[DFT (r2SCAN)] ZrAl3-type Pd3Tl (space group I4/mmm, no. 139): mass density = 13.15 g/cm³, formation energy ΔE_cp relative to the most competing phases = -30 meV/atom, E_coh per atom = 3.84 eV atom⁻¹, electronic density of states at the Fermi level N(E_F) = 0.20 per eV per atom